Simulation summary

We ran DFT (PBEsol) on Na2LiCu3C6 (space group R32, #155) and found that its formation energy per atom is 0.44 eV atom⁻¹.

We ran r2SCAN meta-GGA on Pt3SiGe4 (space group Pm, #6) and found that its atomic volume is 17.8 Å³ per atom.